{"compound": "oxygen vacancy (V_O) in amorphous indium zinc oxide with In:Zn = 1:2", "system": "EF at the CBM, referenced to ½O2", "method": "DFT-HSE06", "remark": "a learned potential made the glass; not checked against measurements", "standard deviation over samples of the lowest formation energy plus long-range migration barrier, charge +2 [eV]": 0.32}
{"compound": "V_O defect in amorphous In-Ga-Zn oxide, In/Ga/Zn = 5/1/3", "system": "EF at the CBM, referenced to ½O2", "method": "DFT-r2SCAN", "remark": "a learned potential made the glass; not checked against measurements", "standard deviation over samples of the lowest formation energy plus long-range migration barrier, charge +2 [eV]": 0.22}
{"compound": "interstitial H in a-InGaZnO4 at a reduced density of 4.75 g/cm³", "system": "EF at the CBM, referenced to ½H2", "method": "DFT-HSE06", "remark": "a learned potential made the glass; the activation energy is too high, to judge by measurements", "standard deviation over samples of the lowest formation energy plus long-range migration barrier, charge +1 [eV]": 0.10}
{"compound": "oxygen vacancy (V_O) in amorphous indium zinc oxide with In:Zn = 5:1", "system": "EF at the CBM, referenced to ½O2", "method": "DFT-HSE06", "remark": "a learned potential made the glass; not checked against measurements", "standard deviation over samples of the lowest formation energy plus long-range migration barrier, charge +2 [eV]": 0.28}